CuSnO2 in P4mm, sheet, 3 layers
functional: DFT-LDA
remark: doubtful: the k-mesh, or the interpolation on it, may be too coarse
work function φ: 5.3 eV

tetragonal Fe2As in P4/nmm, (100) surface, 7.3 Å film
functional: DFT-LDA
work function φ: 4.7 eV

(100) In2N6Sc3Y surface in C2/m, d_slab = 4.9 Å
functional: DFT (PBEsol)
work function φ: 4.2 eV

(11-20) CSi3 surface in R3m, d_slab = 8.3 Å
functional: DFT (PBE)
work function φ: 4.6 eV